free-standing cubic (P-43m) HfO2(111) slab with 8 cation layers, bare, held to its symmetry by r2SCAN on r2SCAN+rVV10 geometries (remark: not checked against measurements; keeps its phase only while its symmetry is held) => surface formation energy (mean of both faces) 1.23 J m⁻², excess energy over the monoclinic bulk crystal (space group P21/c) 390.2 meV per cation, vacuum-level difference ΔE_vac between the two sides (absolute value) 0.04 eV
NiSi2 (nickel disilicide), (335) surface, fluorite structure, unreconstructed, terrace ending in a whole Si-Ni-Si layer, vicinal to (111), second lowest-energy edge termination in PBEsol at midway chemical potentials, whose least coordinated atom is Si with 5 neighbours, with 1 more Si atom per period than the crystal and its terraces would have by LDA on rescaled PBEsol geometries (remark: not checked against measurements) => surface formation energy (chemical potentials midway between the pure elements' limits) 1.57 J m⁻²
(001)-oriented freestanding β-Ga2O3 (C2/m) film 3 cation layers thick, indexed on a 12.2 × 3.0 × 5.8 Å cell, bare by r2SCAN+rVV10 (remark: not checked against measurements; it may have no barrier to the lower form; only metastable) => surface formation energy (mean of both faces) 1.91 J m⁻², energy relative to the bulk β (C2/m) phase 739.4 meV per cation, E − E_min (E_min: lowest energy found for this film) 97 meV per cation, vacuum-level difference ΔE_vac between the two sides (absolute value) 0.10 eV
a free-standing (101) film of 4 cation layers cut from polar orthorhombic (Pca21) Hf0.5Zr0.5O2, polar axis c, Hf and Zr in alternate planes, 1×2 cell, with 1 × (O²⁻ added on the positive face and O²⁻ taken off on the negative face) per 74 Å² cell by HSE06 on r2SCAN+rVV10 geometries (remark: not checked against measurements; it may have no barrier to the lower form; only metastable) => surface formation energy (mean of both faces) 1.67 J m⁻², excess energy over the monoclinic bulk crystal (space group P21/c) 1024.9 meV per cation, E(film with charges on its faces) − E(bare film), per charge pair -0.197 eV, vacuum level step across the film (positive-polarization side minus negative-polarization side) 0.19 eV, ionisation energy minus that of the adsorbate-free film (taken from the bulk valence band edge, mean of both sides) 0.24 eV
Ni2Si (dinickel silicide) (Pnma), (100) surface, outer planes as cut: Si/Ni/Ni/Ni at depths of 0.0/0.2/0.9/1.3 Å, axes: 5.0 × 3.7 × 7.0 Å by optB88-vdW//rev-vdW-DF2 (remark: not checked against measurements) => surface formation energy 2.37 J m⁻²
NiAl (nickel monoaluminide) (Pm-3m), (2 -1 1) surface, unreconstructed, vicinal to Al-ended (100), lowest-energy edge termination in PBEsol at midway chemical potentials, whose least coordinated atom is Al with 6 neighbours, stoichiometric by LDA on rescaled PBEsol geometries (remark: not checked against measurements) => surface formation energy (chemical potentials midway between the pure elements' limits) 2.21 J m⁻²
slab model of the orthorhombic Pca21 ZrO2 (101) surface (free-standing, 8 cation layers), polar axis c, at -3% biaxial strain, with 1 × (OH⁻ added on the positive face and H⁺ added on the negative face) per 35 Å² cell by HSE06 on r2SCAN+rVV10 geometries (remark: not checked against measurements) => surface formation energy (mean of both faces, relative to the equally strained crystal and free H2O at 0 K) 1.04 J m⁻², energy relative to the bulk monoclinic (P21/c) phase without strain and free H2O at 0 K 418.5 meV per cation, E_rel of the parent bulk at equal strain (ref. unstrained bulk m-phase, P21/c) 134.9 meV per cation
WSi2 (tungsten disilicide) (I4/mmm), (102) surface, outer planes as cut: Si/Si/W/Si at depths of 0.0/0.4/0.8/1.2 Å, axes: 3.2 × 3.2 × 7.9 Å by rev-vdW-DF2 (remark: not checked against measurements) => surface formation energy (at mid-range chemical potentials) 2.64 J m⁻², surface formation energy (Si-poor limit) 2.75 J m⁻², surface formation energy (Si-rich limit) 2.53 J m⁻²
free-standing (010)-cut slab of Pbca TiO2 (brookite) containing 8 layers of metal atoms, indexed on a 9.2 × 5.4 × 5.1 Å cell, bare by one-shot HSE06 on r2SCAN+rVV10 orbitals and geometries (remark: not checked against measurements) => surface formation energy (mean of both faces) 0.91 J m⁻²
free-standing (110) film of 14 cation layers cut from zinc blende (F-43m) ZnO, indexed on a 4.5 × 4.5 × 4.5 Å cell, bare by r2SCAN+rVV10 (remark: not checked against measurements) => surface formation energy (mean of both faces) 1.34 J m⁻², relative energy (bulk P63mc wurtzite taken as zero) 191.5 meV per cation, energy of the crystal that it was cut from relative to the bulk wurtzite (P63mc) phase 17.1 meV per cation, vacuum-level difference ΔE_vac between the two sides (absolute value) 0.00 eV
PtSi (platinum silicide) (Pnma), (100) surface, outer planes as cut: Si/Si/Pt/Pt at depths of 0.0/0.8/1.8/1.9 Å, axes: 5.7 × 3.6 × 6.0 Å by RPBE//rev-vdW-DF2 (remark: not checked against measurements) => surface formation energy (at mid-range chemical potentials) 1.45 J m⁻²
Mo5Si3 (pentamolybdenum trisilicide) (I4/mcm), (110) surface, outer planes as cut: Si2/Mo2/Si/Mo2 at depths of 0.0/1.0/1.1/2.1 Å, axes: 9.7 × 9.7 × 4.9 Å by RPBE//rev-vdW-DF2 (remark: not checked against measurements) => surface formation energy (at mid-range chemical potentials) 1.86 J m⁻²